Q: What does r²SCAN give for TiPdAuGa (F-43m)?
A: The CIE L* is 75, the a* is -9, the b* is -3 and the colour coordinate C* (CIELAB) is 9.

Task: estimate the r²SCAN+rVV10 result for tetragonal La$_2$Sc$_2$Sb$_2$P (No. 139).
Answer: CIE L* 66, a* -1, b* 0.00 and colour coordinate C* (CIELAB) 1